Task: estimate the r2SCAN with hybrid band edges result for amorphous Zr0.7B0.3O1.35N0.34 on 4H-SiC (remark: a learned potential made the glass).
Answer: valence band lineup (4H-SiC measured from Zr0.7B0.3O1.35N0.34) 1.301 eV

Task: estimate the r2SCAN+rVV10 result for Ag2MoO4(111) on YOF(0001).
Answer: ideal work of separation (W_sep) 0.57 J/m2, minimum interfacial distance 2.45 Å and interfacial dipole 0.01 eV

Q: What does r2SCAN+rVV10 give for Zr(0001) on B2O3(01−11)?
A: The equilibrium interface separation d_eq is 1.75 Å.

Task: estimate the r2SCAN with hybrid band edges result for amorphous Sc0.6Ca0.4O1.3 on GaN (remark: a learned potential made the glass).
Answer: valence band lineup (GaN measured from Sc0.6Ca0.4O1.3) 0.927 eV

Q: What does r2SCAN+rVV10 give for LaCuO3(01-12) on As2Te3(001) (remark: this method failed a lab check: work of separation)?
A: The ideal work of separation (W_sep) is 1.89 J/m2.

Task: estimate the r2SCAN+rVV10 with HSE06 band edges result for 1L PtSe2/Pb(100) (remark: this method failed a lab check: a barrier's change between two contacts, against spectra).
Answer: n-type Schottky barrier 0.648 eV and p-type Schottky barrier 1.093 eV

Task: estimate the DFT (r2SCAN) result for PtGe2 on GaP(001).
Answer: γ_int 0.83 J/m2

Task: estimate the a dielectric-dependent hybrid with spin–orbit coupling result for Ba0.5Sr0.5Hf0.25Sn0.75O3/SrSn0.75Ti0.25O3, (001) orientation, at the in-plane lattice constant of SrSn0.75Ti0.25O3.
Answer: valence band lineup (Ba0.5Sr0.5Hf0.25Sn0.75O3 measured from SrSn0.75Ti0.25O3) -0.165 eV, calculated bandgap of Ba0.5Sr0.5Hf0.25Sn0.75O3 5.158 eV and calculated bandgap of SrSn0.75Ti0.25O3 5.160 eV

Q: What does DFT (r2SCAN) give for interfacial selenium impurity on germanium lattice sites, PdGe(001) on Ge(111) (1.2×10¹⁴/cm²) (remark: an idealized interface; this method failed its lab check)?
A: The change in the conduction-band Schottky barrier with dopant segregation (doped − undoped) is 0.05 eV.

Q: What does HSE06 with spin–orbit coupling give for In0.375Al0.625As0.5625P0.4375/In0.3125Ga0.6875As, (001) orientation, at the in-plane lattice constant of In0.3125Ga0.6875As?
A: The conduction band lineup (In0.3125Ga0.6875As measured from In0.375Al0.625As0.5625P0.4375) is -0.639 eV, the valence band lineup (In0.375Al0.625As0.5625P0.4375 measured from In0.3125Ga0.6875As) is -0.474 eV, the calculated bandgap of In0.375Al0.625As0.5625P0.4375 is 1.906 eV and the calculated bandgap of In0.3125Ga0.6875As is 0.793 eV.

Task: estimate the dielectric-dependent PBE0 result for amorphous SiO2 on Ga2AsSb (remark: a learned potential made the glass; this method failed its lab check).
Answer: calculated E_g,ins 9.830 eV

Task: estimate the DFT (r2SCAN) result for a Cr3Ir gate on amorphous SiO2 (remark: a learned potential made the glass).
Answer: gate electrode EWF 4.242 eV, vacuum work function of the separated metal slab 4.372 eV and unrelaxed work of separation 1.367 J/m2

Q: What does r2SCAN+rVV10 give for Bi3Se4(0001) on SnO(001) (remark: this method failed a lab check: work of separation)?
A: The ideal work of separation (W_sep) is 0.28 J/m2.

Q: What does r2SCAN+rVV10 with HSE06 band edges give for a TbZn(110) contact to La2Hf2O7(110) (remark: this method failed a lab check: a barrier's change between two metals on one substrate; 4f levels left out)?
A: The n-type Schottky barrier is 1.59 eV and the p-type Schottky barrier is 4.31 eV.

Task: estimate the r2SCAN+rVV10 result for Ag(001) on TiSi2(010) (C54 structure).
Answer: separation work 1.97 J/m2, work of adhesion W_ad (at most 2γ_metal) 1.97 J/m2, equilibrium contact angle 58 ° and equilibrium interface separation d_eq 1.76 Å

Task: estimate the HSE06 with spin–orbit coupling result for In0.75Al0.0625Ga0.1875P/GaAs, (001) orientation, at the in-plane lattice constant of GaAs.
Answer: conduction band lineup (GaAs measured from In0.75Al0.0625Ga0.1875P) 0.000 eV, valence band lineup (In0.75Al0.0625Ga0.1875P measured from GaAs) -0.402 eV, calculated bandgap of In0.75Al0.0625Ga0.1875P 1.706 eV and calculated bandgap of GaAs 1.304 eV

Task: estimate the r2SCAN with hybrid band edges result for amorphous Sr0.6Hf0.4O1.4 on Si (remark: a learned potential made the glass; this method failed its lab check).
Answer: conduction band lineup (Sr0.6Hf0.4O1.4 measured from Si) 1.389 eV and valence band lineup (Si measured from Sr0.6Hf0.4O1.4) 3.064 eV

Q: What does r2SCAN+rVV10 give for Pt(001) on O-ended PtCoO2(01−11)?
A: The separation work is 2.54 J/m2, the work of adhesion W_ad (at most 2γ_metal) is 2.54 J/m2, the equilibrium contact angle is 89 ° and the equilibrium interface separation d_eq is 1.33 Å.

Task: estimate the DFT (r2SCAN) result for a ScGa/O-terminated diamond(001) stack.
Answer: γ_int -4.71 J/m2

Q: What does r2SCAN+rVV10 with HSE06 band edges give for the KYS2(0001)/InSe(0001) [P-6m2] interface?
A: The valence band lineup (KYS2 measured from InSe) is 1.10 eV and the conduction band lineup (KYS2 measured from InSe) is 3.25 eV.

Task: estimate the r2SCAN+rVV10 result for Ni(100) on PtAl(100).
Answer: ideal work of separation (W_sep) 3.84 J/m2, minimum interfacial distance 2.34 Å and work function of Ni minus that of PtAl 0.52 eV

Q: What does r2SCAN+rVV10 give for LuIr2(100) on 4H SiC(11-20)?
A: The minimum interfacial distance is 2.15 Å and the interfacial dipole is -1.45 eV.

Q: What does DFT (r2SCAN) give for Sm on CdSe(10-10)?
A: The γ_int is -3.11 J/m2.

Task: estimate the r2SCAN+rVV10 result for TiGe2(010) on MgAl2C2(0001).
Answer: minimum interfacial distance 2.06 Å and interfacial dipole 1.22 eV